[r2SCAN meta-GGA] amorphous In2O3, In atom (bonded to 5 O; 2.66 Å from the defect) at an O vacancy (charge +2; the missing O was bonded to 4 In; nearest metals In at 2.5 Å, In at 2.5 Å, In at 2.5 Å, In at 2.7 Å and In at 3.5 Å) (remark: such values missed their lab check, which had only other elements; a learned potential made the glass; the sign means little, as η is near 1): nuclear quadrupole interaction constant C_Q(¹¹⁵In) = -266 MHz, quadrupole asymmetry parameter η = 0.99
[RPBE ΔSCF on r2SCAN+rVV10 geometries] clean (111) surface of platinum, C atom (bonded to N and 2 C, and to Pt of the surface) of intact adsorbed aniline, coverage 0.94 per nm² (remark: not checked against measurements): core-level C 1s binding-energy shift (relative to C bonded to N and 2 C in gaseous aniline, after adding the adsorbate-free surface's work function) = -0.19 eV